1. Mg2SSe [R-3m], -1% biaxial strain in the (0001) plane: MN12-SX theoretical direct gap Eg,dir 4.192 eV
2. CdAl2Te4 [P-42m]: HLE16 theoretical direct gap Eg,dir 1.973 eV
3. RbHS [R3m], external pressure of 3 GPa: GGA-PBEsol average volume per atom 21 Å3/atom
4. WN [Pm-3m]: GGA-PBEsol electron-phonon resistivity at 300 K 16 μΩ cm
5. SrCa5O6 [C2/m]: HSE06 hybrid DFT theoretical direct gap Eg,dir 5.490 eV, hole effective mass (harmonic mean over directions) 0.851 m_0
6. Ti2PtNiCu2Al2 [P-4m2]: SCAN formation enthalpy -0.8 eV/atom
7. Zr2SnPtSe8 [P3m1], biaxial ε∥ = +3%, (0001) plane: HSE06+D3(BJ) average volume per atom 24 Å3/atom
8. Y2Hf2O7 [C2/m]: DD-r2SCANH theoretical band gap 7.3 eV